DFT results

We ran DFT-LDA on Mn$_\text{Ir}$ in rutile-type IrO$_{2}$ (1 in every 8 substituted) (remark: doubtful: it includes the strain energy of another functional's geometry) and found that its substitution energy is -2.32 eV.
When S$_\text{P}$ in Ni$_{2}$PO$_{5}$ in No. 70 (1 in every 4 substituted) is calculated with DFT (PBEsol), the density of states within about 0.4 eV of the Fermi level is 0.221 states/eV per atom, the net spin moment of the cell is 0.001 μB and the largest spin moment on one atom is 1.310 μB.
We ran DFT (PBEsol) on a (110)-oriented Bi$_{2}$SnHg surface in No. 225 (film 13.5 angstroms in thickness) and found that its calculated band gap is 0.00 eV.
We ran HSE06 hybrid DFT on Au$_\text{Pd}$ in Al$_{3}$PdZr$_{2}$ in No. 194 (1 in every 6 substituted) and found that its substitution energy is 0.55 eV.